Formula & Space group & Functional & Bulk elastic modulus [GPa] \\
\hline
epsilon-tungsten semicarbide & - & PBEsol & 359 \\
Ga$_{12}$HfY$_3$ & P4/mmm, tetragonal & r2SCAN & 79 \\